{"formula": "Hf2TiN2", "sg": "C2/m", "case": "(101) surface", "xc": "r2SCAN meta-GGA", "work function φ [eV]": 2.6}
{"formula": "Mn4FeCo3", "sg": "Immm", "case": "(013) surface", "xc": "r2SCAN meta-GGA", "work function φ [eV]": 3.8}
{"formula": "MoPt2-type VNi₂", "case": "(0 1 5) facet, non-spin-polarized", "xc": "r2SCAN meta-GGA", "work function φ [eV]": 4.7}
{"formula": "VPd₂", "sg": "Immm, No. 71", "case": "(0 0 1) facet", "xc": "r2SCAN meta-GGA", "work function φ [eV]": 4.7}
{"formula": "Er₂MgSi₂", "sg": "P4/mbm, No. 127", "case": "(2 0 1) facet", "xc": "r2SCAN meta-GGA", "work function φ [eV]": 3.8}
{"formula": "SrMg₅Sn₂", "sg": "Immm, No. 71", "case": "(1 2 1) facet", "xc": "r2SCAN meta-GGA", "work function φ [eV]": 3.7}
{"formula": "fcc cobalt", "case": "(1 1 1) facet", "experiment": "Co (fcc, Fm-3m): work function = 5 eV", "xc": "r2SCAN meta-GGA", "work function φ [eV]": 5.1}
{"formula": "ZrCuGe2", "sg": "P4/nmm", "case": "(103) surface", "xc": "r2SCAN meta-GGA", "work function φ [eV]": 4.4}
{"formula": "Y₅ZrN₆", "sg": "C2/m, No. 12", "case": "(3 0 -1) facet", "xc": "r2SCAN meta-GGA", "work function φ [eV]": 1.9}
{"formula": "Zr4TiN5", "sg": "I4/m", "case": "(310) surface", "xc": "r2SCAN meta-GGA", "work function φ [eV]": 2.2}
{"formula": "Ti4GeSi7", "sg": "I212121", "case": "(012) surface", "xc": "r2SCAN meta-GGA", "work function φ [eV]": 4.3}
{"formula": "Ti₃V₂Ge₃", "sg": "P6₃/mcm, No. 193", "case": "(10-10) facet", "xc": "DFT (PBEsol)", "work function φ [eV]": 4.8}
{"formula": "Sc₂MgGa₂", "sg": "P4/mbm, No. 127", "case": "(3 1 0) facet", "xc": "r2SCAN meta-GGA", "work function φ [eV]": 3.9}
{"formula": "TiMo₅", "sg": "C2/m, No. 12", "case": "(4 0 -1) facet", "xc": "r2SCAN meta-GGA", "work function φ [eV]": 3.8}
{"formula": "MnCoGa", "sg": "I4mm, No. 107", "case": "(1 1 0) facet", "xc": "r2SCAN meta-GGA", "work function φ [eV]": 4.6}
{"formula": "ZrCuGeAs", "sg": "P4/nmm", "case": "(111) surface", "xc": "r2SCAN meta-GGA", "work function φ [eV]": 4.3}
{"formula": "Pm₂YSi₂", "sg": "P4/mbm, No. 127", "case": "(2 1 1) facet", "xc": "r2SCAN meta-GGA", "work function φ [eV]": 3.2}
{"formula": "SrMg5Si2", "sg": "Immm", "case": "(001) surface", "xc": "r2SCAN meta-GGA", "work function φ [eV]": 3.3}
{"formula": "Nb₂Mo", "sg": "I4/mmm, No. 139", "case": "(2 1 3) facet", "xc": "r2SCAN meta-GGA", "work function φ [eV]": 3.8}
{"formula": "VFeSb", "sg": "F-43m, No. 216", "case": "(1 0 0) facet", "xc": "r2SCAN meta-GGA", "work function φ [eV]": 3.6}
{"formula": "Zr2Nb2C3", "sg": "C2/m", "case": "(101) surface", "xc": "r2SCAN meta-GGA", "work function φ [eV]": 3.6}
{"formula": "Y₄AlN₃", "sg": "P6₃/mmc, No. 194", "case": "(21-30) facet", "xc": "r2SCAN meta-GGA", "work function φ [eV]": 2.5}
{"formula": "Hf₅Ge₃", "sg": "P6₃/mcm, No. 193", "case": "(0001) facet", "xc": "r2SCAN meta-GGA", "work function φ [eV]": 3.5}
{"formula": "ordered Hf₀.₅Zr₀.₅N", "sg": "P4/mmm, No. 123", "case": "(1 1 0) facet", "xc": "DFT (PBEsol)", "work function φ [eV]": 2.3}